Calculations on ZnNaRbS$_2$ (space group C2/c) (in the CsNaZnS$_2$ lattice) with hybrid DFT (HSE06) yield a calculated energy band gap of 3.20 eV.
With DFT (LDA), we obtain for PdZrSrBaO$_6$ (space group F$\bar{4}$3m) a calculated energy band gap of 1.36 eV.